Calculated properties

1. α-gallia (space group R-3c, #167), C atom occupying an O lattice site ($\mathrm{C_{O}}$), charge -1, 1 unpaired electron, no free-carrier scattering, 1e20 defects/cm³, 300 K, relaxation-time approximation: r2SCAN + T-matrix and Boltzmann transport (remark: this method missed its lab check on dopants that give free carriers; the defect's scattering is probably a little low; leaves out scattering by the defect's spin or reorientation; the change in the bonds probably reaches beyond the atoms calculated) phonon frequency (below which 50% of the heat is carried) 2.5 THz, phonon mean free path (below which 50% of the heat is carried) 67 nm
2. cubic BAs (space group F-43m), Na on B's site, charge -2, Na relaxed off the site, like an interstitial beside a vacancy, no free-carrier scattering, 1e20 defects/cm³, 300 K, relaxation-time approximation: HSE06 (partly with r2SCAN force constants) + T-matrix and Boltzmann transport (remark: the same calculation in r2SCAN missed its lab check on dopants that give free carriers; from a small supercell, whose images affect the defect strongly; rough, as a distortion around the defect is nearly unstable) phonon frequency (below which 50% of the heat is carried) 1.5 THz, phonon mean free path (below which 50% of the heat is carried) 1300 nm
3. wurtzite GaN (space group P63mc), Co on Ga's site, charge +2, no free-carrier scattering, 1e20 defects/cm³, 300 K, relaxation-time approximation: HSE06 (partly with r2SCAN force constants) + T-matrix and Boltzmann transport (remark: the same calculation in r2SCAN missed its lab check on dopants that give free carriers; the defect's scattering is probably a little low; the change in the bonds probably reaches beyond the atoms calculated; from a small supercell, whose images affect the defect strongly) phonon frequency (below which 50% of the heat is carried) 2.3 THz, phonon mean free path (below which 50% of the heat is carried) 930 nm
4. 4H-carborundum (space group P6$_{3}$mc, #186), Co in an interstitial position ($\mathrm{Co_{i}}$), 4H polytype, charge +1, 2 unpaired electrons, no free-carrier scattering, 1e20 defects/cm³, 300 K, relaxation-time approximation: HSE06 (partly with r2SCAN force constants) + T-matrix and Boltzmann transport (remark: the same calculation in r2SCAN missed its lab check on dopants that give free carriers; the defect's scattering is probably a little low; leaves out scattering by the defect's spin or reorientation) phonon frequency (below which 50% of the heat is carried) 2.6 THz, phonon mean free path (below which 50% of the heat is carried) 1500 nm
5. wurtzite aluminium nitride, Ti in an interstitial position ($\mathrm{Ti_{i}}$), charge +2, 2 unpaired electrons, no free-carrier scattering, 1e20 defects/cm³, 300 K, relaxation-time approximation: PBEsol (partly with r2SCAN force constants) + T-matrix and Boltzmann transport (remark: the same calculation in r2SCAN missed its lab check on dopants that give free carriers; the defect's scattering is probably a little low; leaves out scattering by the defect's spin or reorientation) phonon frequency (below which 50% of the heat is carried) 3.1 THz, phonon mean free path (below which 50% of the heat is carried) 450 nm
6. diamond cubic elemental silicon, Pd in an interstitial position ($\mathrm{Pd_{i}}$), neutral, 1e20 defects/cm³, 300 K, relaxation-time approximation: PBEsol (partly with r2SCAN force constants) + T-matrix and Boltzmann transport (remark: the same calculation in r2SCAN missed its lab check; rough, as an atom is too loosely held to be harmonic) phonon frequency (below which 50% of the heat is carried) 3.0 THz, phonon mean free path (below which 50% of the heat is carried) 130 nm
7. diamond-cubic germanium (space group Fd-3m, #227), substitutional Nb atom ($\mathrm{Nb_{Ge}}$), neutral, 1 unpaired electron, Nb relaxed off the site, like an interstitial beside a vacancy, 1e20 defects/cm³, 300 K, relaxation-time approximation: HSE06 (partly with r2SCAN force constants) + T-matrix and Boltzmann transport (remark: the same calculation in r2SCAN missed its lab check; leaves out scattering by the defect's spin or reorientation; rough, as its electronic state depends on the k-points) phonon frequency (below which 50% of the heat is carried) 0.83 THz, phonon mean free path (below which 50% of the heat is carried) 1600 nm